Computed values

We ran r2SCAN+rVV10 on the reaction PH3(g) + Cl* → PH2* + HCl(g) (exchange with a surface group; the two bonds swap partners) at a surface Si atom on chlorine-covered (111) surface of silicon (in-plane supercell area of 1.15 nm²) (remark: its k-points omit Γ, so the gap may be too wide) and found that its E_HOMO − E_vac of the slab before the reaction step is -6.01 eV, its position of the initial slab's lowest empty electronic state relative to E_vac is -4.82 eV, its highest occupied level of the slab relative to the vacuum level after the reaction and removal of any gaseous product is -5.88 eV and its slab ε_LUMO referenced to the vacuum level (after the step, any evolved gas removed) is -4.69 eV.
When the reaction O-H* + Si(NMe2)4 → O-Si(NMe2)3* + HNMe2 (first ligand exchange) on α-cristobalite SiO2(101) with 4.9 single silanols per nm² (1.63 nm² cell) is calculated with r2SCAN+rVV10, the E_HOMO − E_vac of the slab before the reaction step is -8.31 eV, the position of the initial slab's lowest empty electronic state relative to E_vac is -1.60 eV, the outward dipole change Δμ per cell (TS − initial surface) is 0.93 e Å and the Hirshfeld net atomic charge of the reacting oxygen in the activated complex is -0.38 e.
When the etch step (*Ge)SiCl3 + HF(g) → *GeH + SiCl3F(g) (HF breaking the last Si-Ge back bond) on H-covered Ge(111) with one adatom bound to each topmost Ge (simulation cell of 1.25 nm²) is calculated with r2SCAN+rVV10 (remark: its k-points omit Γ, so the gap may be too wide), the E_HOMO − E_vac of the slab before reaction is -4.97 eV, the lowest unoccupied orbital energy of the initial slab on the absolute vacuum scale is -3.48 eV and the highest occupied energy level of the slab relative to vacuum after the reaction step and removal of any gaseous product is -4.69 eV.